Simulation summary

[hybrid DFT (HSE06)] LuVNi2SnGe (P-4m2): magnetic moment = 0.07 μ_B/atom
[DFT (r2SCAN)] LaCrO3 (Pnma), (100) surface: surface energy per unit area = 1.57 J m⁻²
[DFT (r2SCAN)] Ti2Nb3W5Si8N22 (P-6m2, #187): ΔH_f = -1.16 eV per atom
[r2SCAN+U] NaGaMo3O8 (P63mc), (10-10) surface: ionization potential (IP) = 4.94 eV
[hybrid DFT (HSE06)] ZnSi7P2 (I-4m2, #119): magnetic moment = 0.00 μ_B/atom
[hybrid DFT (HSE06)] VCoSi (F-43m, #216): theoretical E_g (direct) = 2.00 eV
[DFT (r2SCAN)] Li4CuZnSi2 (I-42d): crystal density = 3.45 g/cm^3, energy relative to the most stable decomposition products = -1 meV/atom, cohesive energy per atom = 2.93 eV per atom, DOS at the Fermi level = 0.19 per eV per atom
[DFT (PBEsol)] RuBe2Si (P4/mmm, #123), (100) slab: surface energy per unit area = 2.22 J m⁻²